Calculations on Al,F-codoped t-HfO₂ (P42/nmc) with 3.12% Al on the cation sublattice and 1.56% F on the anion sublattice (unstressed, disorder represented by a single Hf₃₁AlO₆₃F quasirandom cell) with GGA-PBEsol (remark: the same calculation in r2SCAN+rVV10 missed its lab check; the tetragonal cell is distorted, and is tetragonal only on average) yield a total energy relative to the ferroelectric orthorhombic phase (Pca21) of 49.7 meV per formula unit.